Compound  Case  Method  Remark  C_Q(¹⁷O) [MHz]
a-InGaZnO4  O atom (bonded to 3 In, 1 Ga and 1 Zn; to 3 In and 1 Ga without the defect; 2.79 Å from the defect) at an O vacancy (charge 0; the missing O was bonded to 1 In and 3 Zn; nearest metals Zn at 1.6 Å, In at 1.7 Å, Zn at 1.8 Å, Zn at 2.8 Å and Zn at 3.3 Å)  HSE06 on r²SCAN geometries  such values missed their lab check; a learned potential made the glass; includes a lasting rearrangement of the glass  -3.07